DFT results

the reaction CH3C(O)CHCCCH* + O* → CH2C(O)CHCCCH* + OH* on Rh(100) was studied in rev-vdW-DF2 (remark: this method missed its lab check), where its E_act vs. separately adsorbed reactants equals 0.84 eV.